formula & space group & method & remark & result \\
\hline
B2Se2ClF & Amm2 & DFT-LDA & doubtful & me* 0.55 mₑ \\
Zn3SeTe2 & I-4m2 & DFT-LDA & without LO-TO splitting & top zone-centre optical mode 227 cm⁻¹ \\
AgGaSeTe & Cc & DFT (r2SCAN) & - & minimum optical phonon frequency ω_min at the Γ point (imaginary modes negative) 28.67 cm⁻¹ \\
Sc2HfAu2 & P-3m1 & TM & - & average DOS within approximately ±0.2 eV of the Fermi level 0.996 states/eV per atom \\